In₅Ga₃Se₅S₃ (#156); HSE06+D3(BJ); calculated widest gap in the density of states around EF 1.340 eV; calculated HOMO-LUMO energy gap ΔEHL 1.340 eV
Sc₂In₂GaN₅ (#71), neutral point defect Ga(Sc), 30-atom simulation cell; DFT-r2SCAN; mean outward NN displacement Δr around the defect -0.054 angstrom; max. displacement of host atoms 0.124 angstrom